Computed values

| crystal | symmetry | functional | result |
|---|---|---|---|
| Cd2(SO4)(OH)2 | #15 | r2SCAN meta-GGA | mean atoms-in-molecules (AIM) basin volume for Cd 15.3 Å³; mean atoms-in-molecules (AIM) basin volume for H 2.2 Å³; mean atoms-in-molecules (AIM) basin volume for S 3.5 Å³; mean atoms-in-molecules (AIM) basin volume for O 15.3 Å³ |
| ytterbium palladium gold silicide (Yb2Pd3AuSi4) | #115 | r2SCAN meta-GGA | mean atoms-in-molecules (AIM) basin volume for Yb 15.6 Å³; mean atoms-in-molecules (AIM) basin volume for Pd 19.1 Å³; mean atoms-in-molecules (AIM) basin volume for Au 21.8 Å³; mean atoms-in-molecules (AIM) basin volume for Si 15.7 Å³ |
| intermetallic Ag5Au | #38 | r2SCAN meta-GGA | mean atoms-in-molecules (AIM) basin volume for Ag 16.9 Å³; mean atoms-in-molecules (AIM) basin volume for Au 19.5 Å³ |
| lithium rhenium chloride (LiReCl6) | #12 | r2SCAN+rVV10 | mean atoms-in-molecules (AIM) basin volume for Li 3.4 Å³; mean atoms-in-molecules (AIM) basin volume for Re 12.3 Å³; mean atoms-in-molecules (AIM) basin volume for Cl 28.9 Å³ |